First-principles data

Calculations on Ni(tmeda)(C2H4)Cl adsorbed on Al-terminated Ni2Al3(10-11) (tmeda: tetramethylethylenediamine) with rev-vdW-DF2 (remark: some starts fell apart, so it may be short-lived) yield a d(Ni_ads–Al_surf), shortest of 2.34 Å, a d(C_ads–Al_surf), shortest of 2.08 Å, a d(Cl_ads–Al_surf), shortest of 2.31 Å, a Ni–C bond distance in the adsorbate of 2.21 Å, a max. C-C bond length (adsorbate) of 1.55 Å and a Ni–N bond distance in the adsorbate of 2.27 Å.